First-principles data

## amorphous In-Ga-Zn-O (In:Ga:Zn = 1:3:2), Ga atom (neighbours O at 1.84, 1.84 and 1.90 Å; nearest metal Ga at 2.73 Å; 2.52 Å from the defect) with the most spin in its sphere at an O vacancy (charge +1; the missing O was bonded to 3 Ga; nearest metals Ga at 2.1 Å, Ga at 2.5 Å, Ga at 2.6 Å, Zn at 2.7 Å and Ga at 3.5 Å)
HSE06 on r²SCAN geometries results
remark: not checked against measurements; a learned potential made the glass; this method's Ga and In couplings were 30 to 70% too small in two measured radicals; the isotropic part lacks core polarization; this form is never the stable one in HSE06
isotropic component of the ⁶⁹Ga hyperfine coupling tensor: 1987 MHz
⁶⁹Ga hyperfine tensor principal component with the smallest absolute value: 1918 MHz
⁶⁹Ga hyperfine coupling Ayy (intermediate-magnitude principal value): 1920 MHz
largest-magnitude principal component of the gallium-69 hyperfine interaction: 2123 MHz

## amorphous In-Ga-Zn-O (In:Ga:Zn = 2:1:2), Ga atom (neighbours O at 1.83, 1.86 and 1.96 Å; nearest metal Ga at 2.72 Å; 2.26 Å from the defect) with the most spin in its sphere at an O vacancy holding one H (charge 0; as H on metal; the missing O was bonded to 2 Ga and 1 Zn; nearest metals Ga at 1.7 Å, Zn at 1.9 Å, Ga at 2.3 Å, Zn at 3.0 Å and In at 3.4 Å)
HSE06 on r²SCAN geometries results
remark: not checked against measurements; a learned potential made the glass; it may ionize in a larger cell; this method's Ga and In couplings were 30 to 70% too small in two measured radicals; the isotropic part lacks core polarization; this form is never the stable one in HSE06
isotropic component of the ⁶⁹Ga hyperfine coupling tensor: 3103 MHz
⁶⁹Ga hyperfine tensor principal component with the smallest absolute value: 3028 MHz
⁶⁹Ga hyperfine coupling Ayy (intermediate-magnitude principal value): 3029 MHz
largest-magnitude principal component of the gallium-69 hyperfine interaction: 3252 MHz

## amorphous oxide of Ga and Zn in the atomic ratio 1:1, Ga atom (neighbours O at 1.82, 1.83, 1.83 and 1.86 Å; nearest metal Ga at 3.00 Å; 4.67 Å from the defect) at an O vacancy holding one H (charge 0; as H on metal; the missing O was bonded to 3 Ga; nearest metals Ga at 1.9 Å, Ga at 2.0 Å, Ga at 2.4 Å, Zn at 2.9 Å and Zn at 3.4 Å)
HSE06 on r²SCAN geometries results
remark: not checked against measurements; a learned potential made the glass; it may ionize in a larger cell; this method's Ga and In couplings were 30 to 70% too small in two measured radicals; the isotropic part lacks core polarization; this form is never the stable one in HSE06
isotropic component of the ⁶⁹Ga hyperfine coupling tensor: 93.0 MHz
⁶⁹Ga hyperfine tensor principal component with the smallest absolute value: 90.0 MHz
⁶⁹Ga hyperfine coupling Ayy (intermediate-magnitude principal value): 91.0 MHz
largest-magnitude principal component of the gallium-69 hyperfine interaction: 98.0 MHz

## amorphous oxide of Ga and Zn in the atomic ratio 2:1, Ga atom (neighbours O at 1.81, 1.83, 1.90 and 1.99 Å; nearest metal Zn at 2.73 Å; 4.68 Å from the defect) at an O vacancy (charge +1; the missing O was bonded to 2 Ga and 1 Zn; nearest metals Ga at 1.8 Å, Zn at 1.9 Å, Ga at 2.2 Å, Ga at 2.7 Å and Zn at 3.3 Å)
HSE06 on r²SCAN geometries results
remark: not checked against measurements; a learned potential made the glass; this method's Ga and In couplings were 30 to 70% too small in two measured radicals; the isotropic part lacks core polarization; this form is never the stable one in HSE06
isotropic component of the ⁶⁹Ga hyperfine coupling tensor: 50.0 MHz
⁶⁹Ga hyperfine tensor principal component with the smallest absolute value: 47.9 MHz
⁶⁹Ga hyperfine coupling Ayy (intermediate-magnitude principal value): 48.1 MHz
largest-magnitude principal component of the gallium-69 hyperfine interaction: 54.0 MHz

## amorphous Ga-Zn oxide (Ga:Zn = 5:1), Ga atom (neighbours O at 1.83, 1.85, 1.86 and 1.89 Å; nearest metal Zn at 3.12 Å; 2.65 Å from the defect) at interstitial H (charge 0; as unbonded H; nearest metals Zn at 2.4 Å, Ga at 2.6 Å, Ga at 2.7 Å, Ga at 2.7 Å and Ga at 2.8 Å)
LAK on r²SCAN geometries results
remark: a learned potential made the glass; the isotropic part lacks core polarization; this form is never the stable one in HSE06
isotropic component of the ⁶⁹Ga hyperfine coupling tensor: -38.5 MHz
⁶⁹Ga hyperfine tensor principal component with the smallest absolute value: -37.0 MHz
⁶⁹Ga hyperfine coupling Ayy (intermediate-magnitude principal value): -38.4 MHz
largest-magnitude principal component of the gallium-69 hyperfine interaction: -40.1 MHz

## amorphous oxide of In and Ga in the atomic ratio 1:5, Ga atom (neighbours O at 1.79, 1.83, 1.85 and 1.90 Å; nearest metal Ga at 2.89 Å; 3.77 Å from the defect) at an O vacancy holding one H (charge 0; as H on metal; the missing O was bonded to 1 In and 2 Ga; nearest metals Ga at 1.7 Å, In at 1.9 Å, Ga at 2.3 Å, Ga at 3.3 Å and In at 3.4 Å)
LAK on r²SCAN geometries results
remark: not checked against measurements; a learned potential made the glass; the isotropic part lacks core polarization; this form is never the stable one in HSE06
isotropic component of the ⁶⁹Ga hyperfine coupling tensor: 74.6 MHz
⁶⁹Ga hyperfine tensor principal component with the smallest absolute value: 70.9 MHz
⁶⁹Ga hyperfine coupling Ayy (intermediate-magnitude principal value): 71.8 MHz
largest-magnitude principal component of the gallium-69 hyperfine interaction: 81.2 MHz